When PbKCsCl₆ (P312, No. 149) is calculated with HSE06, the calculated band gap is 3.04 eV.